Calculated properties

With CCSD(T) with measured sublimation enthalpies and rev-vdW-DF2's formation energy of the solid, we obtain for the reaction Ti(CH3)2Cp2(g) + 6 SiH2I2(g) → TiSi2(s) + 6 C2H4(g) + 4 SiI2(g) + 4 HI(g) a reaction enthalpy at 298 K of 8.84 eV. With ωB97M-V with measured sublimation enthalpies, we obtain for the reaction 1/2 Al(C2H5)3(g) + 1/2 [Cu(Me-amd)]2(g) → Cu(s) + 1/2 Al(Me-amd)(C2H5)2(g) + 1/2 HMe-amd(g) + 1/2 C2H4(g) (HMe-amd: N,N'-dimethylacetamidine, Me-amd: N,N'-dimethylacetamidinate) (remark: this method missed its lab check) a reaction enthalpy at 298 K of -0.96 eV. With ωB97M(2) with measured sublimation enthalpies and rev-vdW-DF2's formation energy of the solid, we obtain for the overall reaction 5 Ti[CH3CH(CH3)O]4(g) + 3 SiCl4(g) → Ti5Si3(s) + 20 CH3C(CH3)O(g) + 4 H2(g) + 12 HCl(g) (remark: the same calculation in ωB97M-V missed its lab check) a reaction enthalpy at 298 K of 34.83 eV. With ωB97M-V with measured sublimation enthalpies and rev-vdW-DF2's formation energy of the solid, we obtain for the reaction MoF5(g) + 17/4 SiH4(g) → MoSi2(s) + 1/4 SiF4(g) + 2 SiF2(g) + 17/2 H2(g) (remark: this method missed its lab check) a reaction enthalpy at 298 K of -6.08 eV. With CCSD(T) with measured sublimation enthalpies, we obtain for the reaction WO2Cl2(g) + 8/3 BH3(g) → W(s) + 2/3 BCl3(g) + 2 BH2OH(g) + H2(g) a reaction enthalpy at 298 K of -3.82 eV. With CCSD(T) with measured sublimation enthalpies, we obtain for the reaction Ir(hfac)(CO)2(g) + 15/2 H2O2(g) → Ir(s) + 7 CO2(g) + 5 H2O(g) + 6 HF(g) (hfac: hexafluoroacetylacetonate) a reaction enthalpy at 298 K of -27.80 eV. With ωB97M-V with measured sublimation enthalpies, we obtain for the reaction Co(tmeda)Cl2(g) + 4/21 O3(g) → Co(s) + 6/7 tmeda(g) + 2/7 HCN(g) + 4/7 CO(g) + 2 HCl(g) (tmeda: tetramethylethylenediamine) (remark: this method missed its lab check) a reaction enthalpy at 298 K of 0.81 eV. With CCSD(T) with measured sublimation enthalpies and rev-vdW-DF2's formation energy of the solid, we obtain for the reaction Ni(acac)2(g) + SiH4(g) → NiSi(s) + 2 Hacac(g) + H2(g) (Hacac: acetylacetone (enol), acac: acetylacetonate) a reaction enthalpy at 298 K of -1.43 eV. With ωB97M-V with measured sublimation enthalpies and rev-vdW-DF2's formation energy of the solid, we obtain for the reaction 2 Ru(Me-amd)2(CO)2(g) + 3 SiH4(g) → Ru2Si3(s) + 4 CH3NCCH2(g) + 4 HCN(g) + 4 CO(g) + 12 H2(g) (Me-amd: N,N'-dimethylacetamidinate) (remark: this method missed its lab check) a reaction enthalpy at 298 K of 10.17 eV. Calculations on the reaction Ta((CH3)3CN)(N(CH3)2)3(g) + 3 [Al(CH3)2Cl]2(g) → Al3Ta(s) + 3 Al(CH3)Cl2(g) + CH3C(CH2)CH3(g) + 3 CH3NCH2(g) + 5/4 C2H4(g) + HCN(g) + 3/2 H2(g) + 11/2 CH4(g) with ωB97M-V with measured sublimation enthalpies and rev-vdW-DF2's formation energy of the solid (remark: this method missed its lab check) yield a reaction enthalpy at 298 K of 8.03 eV. With CCSD(T) with measured sublimation enthalpies, we obtain for the reaction MoO2(acac)2(g) + 5/6 NH3(g) → Mo(s) + 7/4 Hacac(g) + 5/4 CO(g) + 5/12 N2(g) + 5/4 H2O(g) (Hacac: acetylacetone (enol), acac: acetylacetonate) a reaction enthalpy at 298 K of 1.45 eV. With ωB97M(2) with measured sublimation enthalpies and rev-vdW-DF2's formation energy of the solid, we obtain for TiBr4(g) + 3 SiH3N(CH3)2(g) → TiSi(s) + 3 HN(CH3)2(g) + 2 SiBr2(g) + 3 H2(g) (remark: the same calculation in ωB97M-V missed its lab check) a reaction enthalpy at 298 K of 3.58 eV.